Calculated properties

C54 RuAl2, (010) surface plane, film thickness 10.0 Å | MACE-MPA-0 (machine-learned potential) | surface energy γ 1.97 J/m²
ZrTaAu8 [Cmmm] | r2SCAN (remark: doubtful: the cell and its end members may not have kept one structure) | ΔE_mix vs. I4/mmm TaAu4 and I4/mmm ZrAu4 63.11 meV/atom